First-principles data

crystal; symmetry; theory; result
BiIn2GaS6; No. 11; r2SCAN+rVV10; "mass per unit volume 4.99 g cm⁻³; energy relative to competing phases -3 meV per atom; cohesive energy of the solid 3.65 eV atom⁻¹"
FeIrBr6; No. 163; r2SCAN+U+rVV10; "mass per unit volume 5.68 g cm⁻³; energy relative to competing phases -3 meV per atom"
AgCuInGaTe4; No. 82; r2SCAN+rVV10; "mass per unit volume 6.00 g cm⁻³; energy relative to competing phases 5 meV per atom; cohesive energy of the solid 3.19 eV atom⁻¹"
KIn2Sb2; P63/mmc; r2SCAN+rVV10; "mass per unit volume 4.82 g cm⁻³; energy relative to competing phases 64 meV per atom; cohesive energy of the solid 2.68 eV atom⁻¹; DOS(EF) 0.28 per eV per atom"